DFT results

Within PET-MAD-S 1.6 (machine-learned potential), Al2AsGa3P4 in R3m, No. 160 is found to have a GH of 46.22 GPa, a Young's modulus (Voigt–Reuss–Hill average) of 115.2 GPa, a single-crystal elastic constant C11 of 146.2 GPa, a single-crystal elastic constant C12 of 45.22 GPa, a single-crystal elastic constant C13 of 35.66 GPa and a single-crystal elastic constant C33 of 156.3 GPa.
Al2C2NbZr3 in P-3m1, No. 164 (P-3m1 ordering, 17% unlike pairs) was studied in MACE-MPA-0 (machine-learned potential), where its GH equals 81.83 GPa, its Young's modulus (Voigt–Reuss–Hill average) equals 204.7 GPa, its max. Γ phonon freq. (computed cell) equals 495.2 cm-1, its energy difference ΔE with respect to the P3m1 ordered configuration equals 0.051 meV atom⁻¹, its VRH Poisson's ratio equals 0.251 and its polycrystalline longitudinal sound velocity equals 6.653 km/s.
Within MACE-MPA-0 (machine-learned potential), Cd2Ni3Pd3 in Pmmm, No. 47 is found to have a GH of 47.79 GPa, a Young's modulus (Voigt–Reuss–Hill average) of 127.1 GPa, a VRH Poisson's ratio of 0.330, a polycrystalline longitudinal sound velocity of 4.328 km/s, a S-wave velocity of the polycrystalline material of 2.180 km/s and a Debye temperature (elastic) of 296.0 K.
Within SevenNet-0+D3(BJ) (machine-learned potential), Ba2Ag2ZnO2S2 in I4/mmm is found to have a GH of 30.12 GPa, a Young's modulus (Voigt–Reuss–Hill average) of 78.54 GPa, a single-crystal elastic constant C11 of 118.8 GPa, a single-crystal elastic constant C12 of 73.79 GPa, a single-crystal elastic constant C13 of 46.87 GPa and a single-crystal elastic constant C33 of 68.97 GPa.
L12 AgCu3 (at the lattice parameters of PdCu3) was studied in HSE12s, where its GH equals 48.46 GPa, its Young's modulus (Voigt–Reuss–Hill average) equals 130.3 GPa, its single-crystal elastic constant C11 equals 172.5 GPa, its single-crystal elastic constant C12 equals 123.9 GPa, its single-crystal elastic constant C44 equals 76.73 GPa and its VRH Poisson's ratio equals 0.345.
Within PET-OMAD-S (machine-learned potential), Cs2Cu2Te4Zr in P1, No. 1 is found to have a GH of 7.91 GPa, a Young's modulus (Voigt–Reuss–Hill average) of 20.24 GPa, a max. Γ phonon freq. (computed cell) of 252.8 cm-1, a configurational energy relative to the ordered C222 structure containing 100% unlike pairs of 113.2 meV atom⁻¹, a VRH Poisson's ratio of 0.279 and a polycrystalline longitudinal sound velocity of 2.168 km/s.
C4H5PO4S in P-1, No. 2 was studied in r2SCAN+rVV10, where its GH equals 5.94 GPa, its Young's modulus (Voigt–Reuss–Hill average) equals 14.92 GPa and its VRH Poisson's ratio equals 0.255.
BaNiO2 in P3121 was studied in SevenNet-0 (machine-learned potential), where its GH equals 27.40 GPa, its Young's modulus (Voigt–Reuss–Hill average) equals 73.79 GPa, its single-crystal elastic constant C11 equals 106.9 GPa, its single-crystal elastic constant C12 equals 64.61 GPa, its single-crystal elastic constant C13 equals 64.01 GPa and its single-crystal elastic constant C33 equals 123.8 GPa.
KPZn in P-6m2, No. 187 (at the lattice parameters of RbZnP) was studied in BEEF-vdW, where its GH equals 19.66 GPa, its Young's modulus (Voigt–Reuss–Hill average) equals 47.69 GPa, its single-crystal elastic constant C11 equals 92.69 GPa, its single-crystal elastic constant C12 equals 24.31 GPa and its single-crystal elastic constant C13 equals 0.94 GPa.
Within PET-OMat-S+D3(BJ) (machine-learned potential), N6Sc5Y in P4/mmm, No. 123 is found to have a GH of 151.3 GPa, a Young's modulus (Voigt–Reuss–Hill average) of 359.5 GPa, a single-crystal elastic constant C11 of 395.2 GPa, a single-crystal elastic constant C12 of 89.69 GPa, a single-crystal elastic constant C13 of 90.59 GPa and a single-crystal elastic constant C33 of 398.6 GPa.
Within PET-OMat-S (machine-learned potential), Cr5MgSe8 in F-43m, No. 216 is found to have a GH of 16.50 GPa, a Young's modulus (Voigt–Reuss–Hill average) of 45.74 GPa, a single-crystal elastic constant C11 of 78.16 GPa, a single-crystal elastic constant C12 of 61.37 GPa, a single-crystal elastic constant C44 of 25.87 GPa and a VRH Poisson's ratio of 0.386.
Within PET-MAD-S 1.6 (machine-learned potential), BaBiNaTe3 in P2_1/m, No. 11 is found to have a GH of 11.82 GPa, a Young's modulus (Voigt–Reuss–Hill average) of 30.24 GPa, a VRH Poisson's ratio of 0.279, a polycrystalline longitudinal sound velocity of 2.563 km/s, a S-wave velocity of the polycrystalline material of 1.419 km/s and a Debye temperature (elastic) of 143.3 K.